{"compound": "silicon dangling bond with two Si neighbors and one O neighbor, near the interface of a HfO2/SiO2 bilayer on Si(001)", "system": "0.6 Å into the Si from interface 1, the upper (001) face of Si against SiO2", "method": "HISS", "remark": "one site in one model; the same calculation in HSE06 failed its lab check", "+1/0 trap level above the silicon valence band edge [eV]": 0.50}